Computed values

At the r2SCAN level, TiGe2O6 (space group P42/mnm) shows a bulk modulus of 245 GPa.

At the r2SCAN level, MnFe5 (space group Amm2) shows a largest atomic moment of 3.54 μB, a magnetisation of 2.73 T, a size of the spin polarisation at Fermi level of 61 % and a lead of parallel spins over the best other order of 25 meV per magnetic atom.

According to r2SCAN, pyrochlore Tl<sub>2</sub>Mn<sub>2</sub>O<sub>7</sub> has a transmittance of daylight through a film 10 nm thick of 58 %, a plasmonic quality −ε1/ε2 at 633 nm of 0.00, a reflectance at 633 nm of 30 % and a contrast of the reflectance between polarisations at 633 nm of 0 points.

At the HSE06 level, Ca3PbSe4 (space group Pmmm) shows a calculated band gap of 2.41 eV.